With r2SCAN+rVV10, we obtain for BiGaAl2S6 in C2/c, no. 15 a rms displacement at 298 K (Al, a) of 0.163 Å, a rms displacement at 298 K (Al, b) of 0.113 Å, a rms displacement at 298 K (Al, c) of 0.110 Å, a rms displacement at 298 K (S, a) of 0.153 Å, a rms displacement at 298 K (S, b) of 0.133 Å and a rms displacement at 298 K (S, c) of 0.137 Å.

Calculations on BaY2ZnO5 in Pnma, no. 62 with r²SCAN yield a rms displacement at 298 K (Ba, a) of 0.084 Å, a rms displacement at 298 K (Ba, b) of 0.082 Å, a rms displacement at 298 K (Ba, c) of 0.093 Å, a rms displacement at 298 K (Y, a) of 0.061 Å, a rms displacement at 298 K (Y, b) of 0.064 Å and a rms displacement at 298 K (Y, c) of 0.064 Å.

With r²SCAN, we obtain for Mg3Ta2O8 in Cmce, no. 64 a rms displacement at 298 K (Mg, a) of 0.072 Å, a rms displacement at 298 K (Mg, b) of 0.080 Å, a rms displacement at 298 K (Mg, c) of 0.074 Å, a rms displacement at 298 K (Ta, a) of 0.066 Å, a rms displacement at 298 K (Ta, b) of 0.062 Å and a rms displacement at 298 K (Ta, c) of 0.061 Å.

With r2SCAN+U, we obtain for TaVO4 in C2/m a rms displacement at 298 K (Ta, a) of 0.058 Å, a rms displacement at 298 K (Ta, b) of 0.054 Å, a rms displacement at 298 K (Ta, c) of 0.058 Å, a rms displacement at 298 K (V, a) of 0.064 Å, a rms displacement at 298 K (V, b) of 0.060 Å and a rms displacement at 298 K (V, c) of 0.062 Å.